[r²SCAN] amorphous Ga-Zn-O with Ga:Zn = 1:5, O atom (neighbours Zn at 1.84 Å (which has 4 O), Zn at 1.88 Å (4 O), Zn at 1.89 Å (4 O); 3.46 Å from the defect) at an O vacancy holding one H (charge -1; as H on metal; the missing O was bonded to 4 Zn; nearest metals Zn at 1.6 Å, Zn at 1.8 Å, Zn at 2.1 Å, Zn at 2.3 Å and Zn at 3.1 Å) (remark: not checked against measurements; a learned potential made the glass; it may ionize in a larger cell; metals trap two of the electrons, and in HSE06 such forms are almost never as stable as charge +1; without the cell's charged background, about 0.2 eV higher per unit of positive charge; with the core hole its sign may differ): initial-state O 1s binding-energy shift (relative to its element's mean in the defect-free film) = -0.70 eV, initial-state O 1s binding-energy shift (relative to the same atom without the defect) = -0.61 eV
[DD-PBE0 on HSE06 geometries] monoclinic HfO₂ (P2₁/c), Cd_Hf center, charge -1, spin 1/2, about C1 symmetry, nucleus: O with 3 Hf at 2.13 to 2.20 Å and 1 Cd at 2.35 Å, 2.67 Å from the atom with the most spin (remark: this charge is never the stable one): isotropic ¹⁷O hyperfine coupling a = -4.20 MHz, axial ¹⁷O hyperfine coupling b (A∥ = a + 2b) = -5.52 MHz, quadrupole coupling eQVzz/h of ¹⁷O = -0.78 MHz, net spin on the atom (in its Voronoi cell) = 0.030 electrons
[HSE06 on r2SCAN geometries] amorphous Ga-Zn-O with Ga:Zn = 2:1, O atom (bonded to 3 Ga and 1 Zn at 1.90 to 2.24 Å), melt-quench model no. 3, without defects (remark: such values missed their lab check; a learned potential made the glass): quadrupole coupling C_Q of ¹⁷O = 3.82 MHz
[RPBE] Ti diffusion along the Σ9 (114)[1-10] symmetric tilt grain boundary in bcc Mo (remark: the same calculation in r2SCAN missed its lab check): segregation energy from its most stable site in bulk Mo (negative if bound) = -0.26 eV
[optB88-vdW//rev-vdW-DF2] AlH2(iPr-amd) adsorbed on Al/Cu-terminated θ-CuAl2(101), iPr-amd: N,N'-diisopropylacetamidinate (remark: the same calculation in rev-vdW-DF2 missed its lab check): adsorption energy (negative if bound) = -1.39 eV, formation energy (against Al(s), CH4(g), NH3(g) and H2(g)) = 4.55 eV
[ωB97M-V/SMD//B3LYP-D4] aqueous oxidation of the Si-Si bond of SiF3-SiH2CH3 (a cluster model of carbon-doped silicon) by HO2⁻, stepwise oxidation mechanism, 3 additional explicit waters, etchant concentration 1 mol/L (remark: this method missed its lab check): electronic energy of the reactant complex relative to the separated reactants = -30.8 kJ/mol, electronic energy of the intermediate relative to the separated reactants (adduct) = -111.6 kJ/mol, electronic energy of the second transition state relative to the separated reactants (Si-O forms, Si-Si breaks and O-O breaks) = -60.1 kJ/mol, electronic energy of the product complex relative to the separated reactants = -685.5 kJ/mol
[PBEsol on HSE06 geometries] GaP, Ti_Ga center, charge 0, spin 1/2, about D2 symmetry, nucleus: P with 3 Ga at 2.35 to 2.37 Å and 1 Ti at 2.42 Å, 2.42 Å from the atom with the most spin, mean of 4 alike (remark: another electronic state than HSE06's): net spin on the atom (in its Voronoi cell) = 0.008 electrons
[HSE] wurtzite AlN (P63mc), Cr on Al's site, charge 0, spin 3/2, about Cs symmetry, nucleus: Al with 4 N at 1.89 to 1.90 Å, 3.11 Å from the atom with the most spin, mean of 2 alike (remark: the isotropic part lacks core polarization): principal ²⁷Al hyperfine value (smallest in size) = 5.08 MHz, principal ²⁷Al hyperfine value (middle in size) = 5.39 MHz, principal ²⁷Al hyperfine value (largest in size) = 7.53 MHz
[LC-ωPBE-D3(BJ)/SMD//B3LYP-D4 with no outer waters] aqueous conversion of [Bi(C6H4O2)(OH)(H2O)2] (roughly square pyramidal, singlet, ligand bound by 2 phenolic O) to [Bi(C6H4O2)(OH)] (trigonal pyramidal, singlet, ligand bound by 2 phenolic O), balanced by liquid water; ligand, in any protonation state: catecholate (remark: not checked against measurements): standard Gibbs energy change at 25 °C = -10.7 kJ/mol
[RPBE//r2SCAN+rVV10] 4H-SiC(0001) with 1 ML H (one per top Si), reaction Si-H* + AlMe3 → Si-AlMe2* + CH4 (ligand exchange on a hydrogen-ended surface), 0.98 nm² surface cell (remark: not checked against measurements; on the hexagonally stacked one of this polytype's two terraces): activation barrier (from the adsorbed state) = 1.81 eV, transition-state energy (relative to the separated reactants) = 2.04 eV, reverse barrier (from the adsorbed products) = 1.83 eV, overall barrier (largest rise from any state to a later one, desorption included) = 2.04 eV
[DD-r2SCAN] zircon (ZrSiO₄), Vac_Si center, spin magnetic moments of 1 and 0 μB in charge states -1 and -2, respectively, metastable in charge state -1 (remark: one charge is never the lowest (negative U)): transition level above valence band (-1/-2) = 3.62 eV, transition level below conduction band (-1/-2) = 4.06 eV
[optB88-vdW//rev-vdW-DF2] HCOO adsorbed on a (111) iridium surface already carrying 1.2 ethylcyclopentadienyl ligands per square nanometer, 1.61 nm² surface supercell (remark: the same calculation in rev-vdW-DF2 missed its lab check on clean surfaces; the clean surface's cell may differ in width): change in adsorption energy from the clean surface (positive if weaker) = -0.09 eV